First-principles data

DFT-LDA predicts that ScPd6Ge2 (space group P-62m, no. 189) has a D(E) averaged from about 0.4 eV below to about 0.4 eV above EF of 0.342 states/eV per atom.
r²SCAN gives V_Zr^{×} in Zr6AgIn (space group Pm-3, no. 200) (supercell of 32 atoms) a D(E) averaged from about 0.4 eV below to about 0.4 eV above EF of 1.022 states/eV per atom.
sX-LDA predicts that the (0 1 0) facet of IrPTe (space group Pmn21, no. 31) (film 14.7 angstroms in thickness) has a computed energy band gap of 0.00 eV.
r2SCAN+SOC gives a neutral Mg-on-Y antisite in Mg3Y3IrPt2 (space group P31m) (27-atom cell, from the pure elements) (remark: doubtful: it includes the strain energy of another functional's geometry) an E_f of 1.05 eV.
GGA-PBEsol gives V_Zr^{×} in Sc2PbZrO6 (space group R3, no. 146) (70-atom host supercell, chemical potentials taken from the elemental phases) an E_f of 11.85 eV.
GGA-PBEsol gives the (11-20) surface of Al2BPAs2 (space group P3m1) (7.5 Å film) a nearest-neighbor distance averaged over all atoms of 2.205 Å, a slab thickness between the outermost nuclei of 6.631 Å and a minimum distance between any two atoms of 1.955 Å.
HSE gives the (11-20) facet of LaAuGe (space group P-6m2, no. 187) (film 8.8 angstroms in thickness) an E_vac − EF of 3.52 eV.
HSE gives a neutral As-on-In antisite in InAl3As3Sb (space group P3m1) (32-atom cell) an average outward relaxation of the first-neighbor shell around the defect of 0.007 Å and a maximum change in position of a host atom of 0.098 Å.
GGA-PBEsol gives the (1 1 0) facet of YbGa (space group Pm-3m, no. 221) (film 12.4 angstroms in thickness) (remark: doubtful: two programs disagree under PBEsol) a D(E) averaged from about 0.2 eV below to about 0.2 eV above EF of 0.462 states/eV per atom.
r²SCAN predicts that a neutral Se vacancy in Cd3Se2Te (space group I-4m2) (30-atom cell, from the pure elements) has an E_f of 3.14 eV.
HSE gives Al4Co4Ni4Cu3Ag (space group Immm, no. 71) (remark: doubtful) an enthalpy of mixing ΔH_mix from the Pmmm end members AlCoNiCu and AlCoNiAg of 5.226 meV/atom.
r²SCAN gives La4In2O (space group I4/mmm, no. 139) a D(E) averaged from about 0.4 eV below to about 0.4 eV above EF of 0.787 states/eV per atom, a VRH shear modulus G of 26.06 GPa, a Young's modulus E in the Hill approximation of 67.68 GPa, a c11 of 108.8 GPa, a c12 of 38.30 GPa and a c13 of 36.18 GPa.